{"formula": "hexagonal Fe3Ge", "case": "(10-10) surface plane, t_film = 13.1 Å", "xc": "r²SCAN", "remark": "doubtful: it includes the strain energy of another functional's geometry", "γ_surf [J/m²]": 1.43}
{"formula": "orthorhombic Ti3Pd4Al", "sg": "Pmma, orthorhombic", "xc": "AM05", "DOS within ~0.4 eV of E_F [states/eV per atom]": 1.081, "spin polarization near the Fermi level [%]": 1.46, "maximum spin magnetic moment on a single atom [Bohr magnetons]": 0.176}
{"formula": "monoclinic ordered Ge2.75Si0.25C", "sg": "Pm, monoclinic", "case": "neutral V_Ge center (site 7 of 11), 48 atoms per supercell", "xc": "AM05", "computed electronic gap between occupied and empty levels [eV]": 0.000}
{"formula": "CrB-type YGe", "sg": "Cmcm, orthorhombic", "case": "(100) surface plane, t_film = 8.5 Å", "xc": "r²SCAN", "γ_surf [J/m²]": 1.62}
{"formula": "trigonal SiBiTe3", "sg": "P-31m, trigonal", "case": "sheet, 1-layer slab", "xc": "LDA", "E_form [eV atom⁻¹]": -0.10}
{"formula": "orthorhombic LaCrCl3F3", "sg": "Fmm2, orthorhombic", "xc": "r²SCAN", "E_form [eV atom⁻¹]": -2.85}
{"formula": "tetragonal Fe3O4", "sg": "I41/amd, tetragonal", "case": "Re_Fe center (6-fold site), on 1 of 12 sublattice sites", "xc": "TASK", "remark": "doubtful", "DOS within ~0.4 eV of E_F [states/eV per atom]": 0.500, "spin polarization near the Fermi level [%]": -100, "total spin moment m_s of the cell [Bohr magnetons]": 47, "maximum spin magnetic moment on a single atom [Bohr magnetons]": 4.057}
{"formula": "trigonal Li2UN2", "sg": "P-3m1, trigonal", "case": "(10-11) surface plane, t_film = 10.5 Å", "xc": "GGA-PBEsol", "γ_surf [J/m²]": 0.99}
{"formula": "Ta2Ni3", "sg": "P4/nmm", "case": "(100) surface, 6.3 Å film", "xc": "r²SCAN", "γ_surf [J/m²]": 3.14}
{"formula": "orthorhombic InGa5As3Sb3", "sg": "Pmm2, orthorhombic", "case": "neutral As_Sb center (site 1 of 3), 24-atom supercell, elemental reference states", "xc": "HSE", "remark": "doubtful: it includes the strain energy of another functional's geometry", "E_f [eV]": -0.46}
{"formula": "cubic V6RhSi", "sg": "Pm-3, cubic", "case": "As_Si center, on 1 of 4 sublattice sites", "xc": "r²SCAN", "DOS within ~0.4 eV of E_F [states/eV per atom]": 1.075}
{"formula": "tetragonal ordered Ta0.125Nb0.875", "sg": "I4/mmm, tetragonal", "xc": "MACE-MPA-0 (machine-learned potential)", "E_form [eV atom⁻¹]": 0.00}
{"formula": "Ti2CO", "sg": "I41/amd", "case": "(110) surface, 4.5 Å film", "xc": "SCAN+rVV10", "DOS within ~0.2 eV of E_F [states/eV per atom]": 0.531}
{"formula": "monoclinic WAlO4", "sg": "C2/m, monoclinic", "case": "Mo_Al center, on 1 of 8 sublattice sites", "xc": "HSE", "remark": "doubtful: the cells may differ in a second way, such as a distortion that only some of them made, so their differences needn't come from the stated change", "computed largest spacing between adjacent energy levels near the Fermi level [eV]": 1.167, "computed electronic gap between occupied and empty levels [eV]": 1.167}
{"formula": "tetragonal BaGaSbF", "sg": "P4/nmm, tetragonal", "case": "(101) surface plane, t_film = 8.3 Å", "xc": "GGA-PBEsol", "γ_surf [J/m²]": 0.36}
{"formula": "La3Cu4Al4", "sg": "I-43m", "xc": "PET-OMat-S (machine-learned potential)", "E_form [eV atom⁻¹]": -0.31}
{"formula": "monoclinic TiZr2TaSe8", "sg": "C2/m, monoclinic", "case": "neutral V_Se center (site 4 of 4), 24 atoms per supercell", "xc": "HSE12s", "DOS within ~0.4 eV of E_F [states/eV per atom]": 0.407}
{"formula": "tetragonal RhCu4Al5", "sg": "P4/m, tetragonal", "case": "(110) surface plane, t_film = 4.6 Å", "xc": "HISS", "computed VBM–CBM gap [eV]": 0.00}
{"formula": "wurtzite-stannite Ag2HgSnS4", "case": "Bi_Sn center, on 1 of 4 sublattice sites", "xc": "r2SCAN+D3(BJ)-ATM", "remark": "doubtful: it includes the strain energy of another functional's geometry", "ΔE_sub [eV]": 1.53}
{"formula": "CrCo5", "case": "(100) film, thickness ≈ 7 Å, indexed as {110} in the underlying cubic cell, Fe substituted for the outermost Co", "xc": "GGA-PBEsol", "remark": "doubtful", "DOS within ~0.2 eV of E_F [states/eV per atom]": 1.326, "spin polarization near the Fermi level [%]": -45.16, "maximum spin magnetic moment on a single atom [Bohr magnetons]": 2.515}
{"formula": "rhombohedral Ga3As2Sb", "sg": "R3, rhombohedral", "case": "neutral V_Ga center (site 1 of 4), 24-atom supercell, elemental reference states", "xc": "GGA-PBEsol", "E_f [eV]": 2.11}
{"formula": "BaCuBi", "sg": "P-6m2", "case": "(11-20) surface, 6.9 Å film", "xc": "r2SCAN+SOC", "conduction band minimum below the vacuum level [eV]": 3.15}
{"formula": "HfV2P", "sg": "Cmcm", "xc": "HISS", "DOS within ~0.2 eV of E_F [states/eV per atom]": 0.329}
{"formula": "orthorhombic ordered In0.2Al0.8P0.6As0.4", "sg": "Imm2, orthorhombic", "xc": "GGA-PBEsol", "average volume per atom [Å3/atom]": 22.3}
{"formula": "monoclinic Zr2TiPtS8", "sg": "P2/m, monoclinic", "xc": "r2SCAN+D3(BJ)", "directionally averaged hole effective mass (harmonic mean) [m_0]": 0.817, "median optical transition energy [eV]": 3.178}
{"formula": "monoclinic Ge2PtS2Te2", "sg": "C2/m, monoclinic", "case": "sheet, 3-layer slab", "xc": "vdW-DF-cx", "E_vac − E_VBM [eV]": 5.63}
{"formula": "HfZrCr4", "sg": "F-43m", "case": "Sc substituting for Hf, 1 in 4", "xc": "GGA-PBEsol", "DOS within ~0.4 eV of E_F [states/eV per atom]": 0.857}
{"formula": "cubic CdSe", "sg": "Fm-3m, cubic", "case": "Lu_Cd center, on 1 of 16 sublattice sites", "xc": "GGA-PBEsol", "computed electronic gap between occupied and empty levels [eV]": 0.000}
{"formula": "tetragonal CaPdRhGe2", "sg": "I-4m2, tetragonal", "case": "neutral V_Rh center, 25 atoms per supercell", "xc": "r²SCAN", "DOS within ~0.4 eV of E_F [states/eV per atom]": 0.470}
{"formula": "LiZnCl3", "case": "neutral V_Cl center (2-fold site) in a sheet, 40 atoms per supercell", "xc": "GGA-PBEsol", "computed largest spacing between adjacent energy levels near the Fermi level [eV]": 1.922, "computed electronic gap between occupied and empty levels [eV]": 0.699}
{"formula": "monoclinic ordered BiSbS0.5Te2.5", "sg": "Cm, monoclinic", "case": "neutral V_Sb center (site 2 of 2), 30 atoms per supercell", "xc": "r2SCAN+D3(BJ)", "average displacement of first-nearest-neighbor atoms away from the defect site [Å]": -0.009, "max. displacement of host atoms [Å]": 0.188}
{"formula": "triclinic ordered PtS0.8Se0.6Te0.6", "sg": "P1, triclinic", "case": "neutral V_Pt center (next to 2 S, 2 Se and 2 Te), 30 atoms per supercell", "xc": "rVV10", "remark": "doubtful: the cell, or its vacuum, may be too small for this result", "DOS within ~0.4 eV of E_F [states/eV per atom]": 0.300}